{"formula": "bare Al(111)", "case": "surface Al atom (bonded to 8 Al, and to Mo of the adsorbate; 0.1 Å below the adsorbate-free surface's top heavy atom) beside reacted MoF6 (split into F4Mo (on Al) and 2 × F (on Al)), coverage 0.91 per nm²", "xc": "r2SCAN+rVV10", "remark": "other products may be lower", "shortest bond length Al-Al [Å]": 2.72, "longest bond length Al-Al [Å]": 2.88, "bond length Al-Mo (to the adsorbate) [Å]": 2.46}